Simulation summary

| Formula | Symmetry | Case | Functional | Remark | Result |
|---|---|---|---|---|---|
| Sr2HfTiO6 | P4/mmm | at 5 GPa | LDA | - | volume per atom 12.2 Å^3/atom |
| OsCl2F6 | R-3 | - | r2SCAN+D3(BJ) | doubtful | volume per atom 16.8 Å^3/atom |
| Sn4SSe6Te | P3m1 | +4.5% uniaxial strain along [11-20] | OFR2 | - | electronic DOS in a window of about ±0.4 eV centered on the Fermi energy 0.146 states/eV per atom |
| CrNb2Ti2N5 | R-3m | R-3m atomic arrangement with 43% mixed pairs | MACE-MPA-0 (machine-learned potential) | - | formation enthalpy -1.19 eV per atom |
| Au2TeBr6 | R-3 | - | HSE06+D3(BJ) | - | calculated minimum direct energy gap 2.489 eV; harmonic mean of the directional hole effective masses 1.089 m₀ |
| Ag6RbCsTe4 | C2/m | - | HSE06 | - | electron effective mass 0.75 m₀ |
| Ba2Ag2Te2Se | C2/m | - | r2SCAN | - | volume per atom 34.1 Å^3/atom |
| CuZnHgBTe4 | I-4 | - | PBEsol | - | volume per atom 25.7 Å^3/atom |
| Sn2CrO6 | P42/mnm | - | LDA | - | net spin moment 0.22 μB/atom |
| C6H4BCl3N2Te | C2/m | - | HSE06+D3(BJ) | doubtful | harmonic mean of the directional hole effective masses 1.383 m₀ |
| Pd12Cr | Im-3 | - | SevenNet-l3i5 (machine-learned potential) | not the ground state | formation enthalpy 0.02 eV per atom |
| Cd5MgS3Te3 | P3m1 | at the lattice parameters of MgHg5S3Te3 | M08-SO | - | calculated E_gap 2.47 eV |
| C10H6F6N2O2 | P-1 | - | GW (G0W0@r2SCAN) | - | calculated E_gap 5.60 eV |
| InRu4Mg5 | P4/mmm | - | PET-OMat-S (machine-learned potential) | - | wavenumber of the lowest-lying optical phonon at the Brillouin zone centre (negative if imaginary) 48.51 cm-1 |
| CO2 | Pa-3 | - | vdW-DF-cx | - | formation enthalpy -1.39 eV per atom |
| Sn4Se3Te | - | free-standing 2D crystal, biaxially strained in plane by +0.75% | HSE06 | - | ionization energy 4.72 eV |
| Li5BiO5 | C2/m | - | mBJ | - | harmonic mean of the directional hole effective masses 1.380 m₀ |
| Ir3Zn4 | R-3m | - | r2SCAN | - | incompressibility 181 GPa |
| Zn2Ni4IrCoC2 | I4/mmm | - | rev-vdW-DF2 | - | calculated E_gap 0.00 eV |
| Ti4NbCo5 | P4/mmm | -2.4% biaxial strain in the (100) plane | PBEsol | - | volume per atom 12.6 Å^3/atom |
| SiSn | P63mc | biaxial ε∥ = +2%, (0001) plane | PBEsol | - | energy relative to the unstrained structure 8.794 meV/atom; direction-averaged in-plane stress σip (positive for tension) 2.630 GPa |
| Ag3Ti2 | I4/mmm | - | rMS-RPBEl | doubtful: it includes the strain energy of another functional's geometry | formation enthalpy 0.00 eV per atom |
| rhombohedral BiAlO3 | R3c | +2% biaxial strain in the (10-10) plane, other dimensions held | evGW0@PBEsol | - | calculated minimum direct energy gap 4.120 eV |
| CdAg2AuSc4 | R-3m | uniaxial strain ε = +1% along [0001] | PBEsol | - | volume per atom 19.7 Å^3/atom |
| SrCd2Sn2 | P21/m | on the lattice of SrZn2Sn2 | LDA | - | electronic DOS in a window of about ±0.2 eV centered on the Fermi energy 0.160 states/eV per atom |
| Al4Ga2P3As3 | Pm | biaxial ε∥ = -0.5%, (001) plane | GFN1-xTB (tight binding) | - | energy relative to the unstrained structure 0.484 meV/atom; direction-averaged in-plane stress σip (positive for tension) -0.715 GPa |
| P4S9 | P21/c | -1% uniaxial strain along [100] | DD-r2SCANH | - | calculated minimum direct energy gap 4.168 eV |
| Cs2PdS2 | Immm | on the lattice of Cs2PdSe2 | CAM-B3LYP | - | calculated minimum direct energy gap 5.591 eV |
| Ga3In2P4Sb | Cm | - | PBEsol | - | volume per atom 23.6 Å^3/atom |
| ScYS | P4/nmm | - | SG4 | - | elastic constant C33 163.9 GPa; elastic constant C44 65.12 GPa; Poisson's ratio (Hill) 0.222; longitudinal sound velocity vl (polycrystalline) 5.874 km s⁻¹; aggregate shear-wave velocity VS 3.511 km s⁻¹; elastic-constant Debye temperature TD 431.6 K |
| Ga2CuV | P4/mmm | - | r2SCAN | - | formation enthalpy -0.21 eV per atom |
| CaPS3 | R-3 | - | rev-vdW-DF2 | - | formation enthalpy -1.15 eV per atom |